HISS gives the (010) surface of K2AgVS4 (Fddd) (6.4 Å film) a computed energy band gap of 2.67 eV.
WC gives the (10-10) surface plane of Ti-Nb-Al compound TiNbAl (P63/mmc, no. 194) (7.9 Å thick layer) an electron work function of 3.97 eV.
hybrid DFT (HSE06) predicts that a neutral O vacancy (site 1 of 4) in Mn3TeO8 (P2) (24-atom cell) has an electronic density of states near the Fermi level (within about 0.4 eV) of 0.072 states/eV per atom, a spin polarization near the Fermi level of 100 %, a total magnetization of the cell of 24 μB and a largest atomic spin magnetic moment of 4.079 μB.
sX-LDA gives the (001) surface of GeSi5 (P2/c) (4.1 Å film, hydrogen-capped) a VBM depth below vacuum of 6.08 eV.